Simulation summary

formula, symmetry, theory, result
GaZn4Ag8, "C2/m, #12", DFT-r2SCAN, energy of formation 0.0 eV/atom
RhLaCa2Ba, "P4/mmm, #123", DFT-r2SCAN, interband ε2 (3 eV) 8.6; interband ε2 (5 eV) 3.1
SnTl2ClF5, "I4mm, #107", r2SCAN+rVV10, electron mass (in the ab plane) 1.2 m_e; electron mass (along c) 0.34 m_e
Al2ZnSc, "Cmcm, #63", DFT-r2SCAN, field gradient Vzz (Sc) 1.57 ×10²¹ V/m²; field gradient's asymmetry (Sc) 0.18; quadrupole coupling size (Sc) 8.35 MHz; highest NQR line (Sc) 1.78 MHz; field gradient Vzz (Zn) -1.66 ×10²¹ V/m²; field gradient's asymmetry (Zn) 0.98